We ran HSE06+D3(BJ) on h-ditungsten trinitride (remark: without LO-TO splitting) and found that its highest Γ-point phonon frequency is 741 1/cm.
We ran PET-OMat-S (machine-learned potential) on rhombohedral Cd4Zn3S7 in R3m and found that its cell volume per atom is 23.5 Å³ per atom.
We ran DFT-PBEsol on PbGe4SiN8 in R3m (remark: doubtful) and found that its directionally averaged hole effective mass (harmonic mean) is 0.727 m_0.
When trigonal Al6P2AsSb3 in P3m1 is calculated with vdW-DF-cx (remark: doubtful: it includes the strain energy of another functional's geometry), the E_form is -0.27 eV atom⁻¹.
When rhombohedral CdPbF6 in R-3 ((0001) in-plane biaxial strain of -1.5%) is calculated with PET-MAD-S 1.6 (machine-learned potential) (remark: without LO-TO splitting), the highest Γ-point phonon frequency is 544 1/cm.
We ran DFT-r2SCAN on tetragonal PdAuIn2 in P4/mmm (remark: without LO-TO splitting) and found that its highest Γ-point phonon frequency is 153 1/cm.
We ran r²SCAN+D4 on Ga5AlSb6 in P3m1 and found that its calculated Eg^dir is 0.483 eV.
We ran DFT-PBEsol on hexagonal Ti4SnC2Se in P-6m2 and found that its minimum optical phonon frequency ω_min at the Γ point (imaginary modes negative) is 81.33 1/cm, its phonon-limited basal-plane resistivity at 300 K is 18.88 μΩ·cm, its electron-phonon mass enhancement parameter λ is 0.261 and its mean free path le of conduction electrons at 300 K is 8.134 nm.